Computed values

DD-RSH-CAM predicts that an arsenic substitutional on cadmium in hexagonal cadmium selenide (remark: spin-orbit coupling matters here, and is left out) has a (+/0) level relative to the valence band maximum of 1.87 eV and a (+/0) level's depth below the conduction band minimum of 0.23 eV.
dielectric-dependent range-separated hybrid r2SCAN gives substrate-free 1L 2H-WSe2 with one O adatom (remark: the same atoms are lower as another defect; a charge is only barely stable; such values missed their lab check) a (0/-) level relative to the valence band maximum of 2.54 eV, a (0/-) level's depth below the conduction band minimum of 0.03 eV and a (0/-1) charge transition level relative to the vacuum level of -3.22 eV.